First-principles data

- MoVS4, neutral S vacancy (next to 2 Mo and 1 V) in a sheet, 36-atom cell: r2SCAN meta-GGA density of states within about 0.4 eV of the Fermi energy 0.417 states/eV per atom
- Cr2TeO6 (space group P42/mnm), (001) surface, 9.1 Å film: HSE03 CBM depth below vacuum 5.35 eV
- CaCoNi2Ga4 (space group R-3m), (11-20) surface, 4.0 Å film: r2SCAN meta-GGA workfunction 4.20 eV
- PdIn2 (space group #140): r²SCAN+D3(BJ) heat of formation -0.44 eV atom⁻¹
- NaLiBa2H6 (space group #123), neutral Va_Na, 40-atom simulation cell, with respect to the elemental phases: LAK (remark: doubtful: it includes the strain energy of another functional's geometry) E_f 3.26 eV
- (1 0 0)-oriented BaZrIr surface (space group #129), slab thickness = 7.0 Å: DFT (PBEsol) surface energy σ 1.16 J m-2
- Au3In2Sn, (010) film, about 8 Å thick (on the ordered crystal's own axes), with Ag for the outermost In: r2SCAN meta-GGA workfunction 4.43 eV
- Sc3PtNi2 (space group #123): DFT (PBEsol) cell volume per atom 15.9 Å³/atom
- NiAuAgIn2 (space group #156), neutral B_i, 30-atom simulation cell: HSE06 hybrid DFT (remark: doubtful: the cells may differ in a second way, such as a distortion that only some of them made, so their differences needn't come from the stated change) density of states within about 0.4 eV of the Fermi energy 0.331 states/eV per atom
- Al4HfZr2C6 (space group #166), neutral Zr_i, 52-atom simulation cell, with respect to the elemental phases: HSE06 hybrid DFT (remark: doubtful: it includes the strain energy of another functional's geometry) E_f 0.83 eV
- Ga8As3Sb5 (space group P1), P substituting for Sb (site 5 of 5), 1 in 10: r²SCAN+SOC density of states within about 0.4 eV of the Fermi energy 0.028 states/eV per atom
- MgCu5 (space group #155): MACE-MPA-0 (machine-learned potential) cell volume per atom 12.9 Å³/atom
- (1 0 0)-oriented Ti3Ag surface (space group #129), slab thickness = 4.3 Å: HSE06 hybrid DFT (remark: doubtful: the cell's symmetry or starting geometry may have kept it from a lower structure) workfunction 3.52 eV
- HfZrAu2Ge4 (space group P4mm), Al substituting for Ge (next to 4 Au and 4 Hf), 1 in 16: HSE06 hybrid DFT density of states within about 0.4 eV of the Fermi energy 0.346 states/eV per atom
- RuZn2Si, (10-10) film, about 10 Å thick (on the ordered crystal's own axes), with Co for the outermost Ru: DFT-LDA workfunction 4.15 eV
- 1T-titanium disulfide (space group #164): HISS calculated largest energy gap near the Fermi level 0.955 eV, calculated energy of the lowest unoccupied state relative to the highest occupied state 0.955 eV; vs measured: band gap 0.2 eV (approximate, degenerate semiconductor)